Simulation summary

Calculations on MoOI4 (space group P1) with HSE06 yield a calculated E_g of 0.00 eV.
Calculations on Sb3Se2S (space group P1) with OFR2 (remark: doubtful: it includes the strain energy of another functional's geometry) yield an enthalpy of mixing ΔH_mix from the Imm2 end members SbSe and SbS of 2.821 meV/atom.
Calculations on In₈Al₂As₈BiSb (space group Pm) with LDA yield a calculated E_g of 0.00 eV.
Calculations on a neutral Rh vacancy in RhPdCuAl (space group F-43m) (32-atom cell, from the pure elements) with PBEsol yield a defect formation enthalpy ΔH_f of 1.50 eV.
Calculations on TiTa₆Nb₂ (10-10) (space group P-3m1) (8.0 Å thick layer) with PBEsol yield a surface formation energy of 2.80 J/m2.
With r2SCAN+SOC, we obtain for FrZnBi (space group P-6m2) (remark: doubtful: it includes the strain energy of another functional's geometry) a ΔE_f of -0.34 eV atom⁻¹.
With r²SCAN, we obtain for Al substituting for B in Ta5B2Ge (space group I4/mcm) (25% Al) a unit-cell edge length a of 6.367 Å, a lattice constant c of 11.70 Å, an average distance from the impurity site to its closest neighbour of 2.244 Å and a relative change in mean atomic volume of 4.660 %.
With TM, we obtain for a 2D form of HfZr₂STe₅ (space group Cm) (1L) a DOS near E_F (about ±0.2 eV) of 0.227 states/eV per atom.
Calculations on InGa₂AlO₆ (space group R-3) with SevenNet-l3i5 (machine-learned potential) yield a bulk modulus B of 164 GPa.
Calculations on a neutral vacant F site (VF) (1-fold site) in TlAlF₄ (space group C2/c) (24-atom supercell) with PBEsol yield a calculated largest eigenvalue gap in the neighborhood of the Fermi level of 3.382 eV and a calculated energy of the lowest unoccupied state relative to the highest occupied state of 0.000 eV.
With r²SCAN, we obtain for HfTiAsP (space group P6₃mc) a unit-cell edge length a of 3.642 Å and a lattice constant c of 12.20 Å.
With LDA, we obtain for a neutral vacant Cd site (VCd) (next to 4 Te) in ordered CdS₀.₄Te₀.₆ (space group Imm2) (relative to the pure elements, supercell of 30 atoms) (remark: doubtful: it includes the strain energy of another functional's geometry) a defect formation enthalpy ΔH_f of 2.75 eV.